Formula	Space group	Method	ε_2^inter(0.5 eV)	ε_2^inter(0.75 eV)	ε_2^inter(1 eV)	ε_2^inter(1.25 eV)	ε_2^inter(1.5 eV)	ε_2^inter(2 eV)
SrRh2Zn2	I4/mmm	DFT-r2SCAN	25	33	32	25	23	23